We ran r²SCAN on ScTiRh (space group P4/nmm) and found that its E_f is -0.65 eV/atom.

When TiNbMo3 (space group R3m) is calculated with vdW-DF-cx, the E_f is -0.14 eV/atom.